Computed values

crystal; space group; functional; RPA-based ideal brittle fracture toughness KG [MPa √m]
Fe2TiSi; Fm-3m; derived from r2SCAN, and from the RPA on the lowest face (on RPBE's orbitals, with r2SCAN's relaxation); 1.56
ThH2S; Pmmn; derived from r2SCAN, and from the RPA on the lowest face (on RPBE's orbitals, with r2SCAN's relaxation); 0.46